Compound, Symmetry, Case, Theory, Remark, Result
TaW3N4, Pmm2, "Sb_W (site 2 of 3), 1 in 12", MACE-MPA-0 (machine-learned potential), -, substitution energy 4.78 eV
CoNi3, P-6m2, "(11-20) surface, 7.4 Å film", DFT-HSE06, doubtful: it includes the strain energy of another functional's geometry, surface energy 1.52 J/m2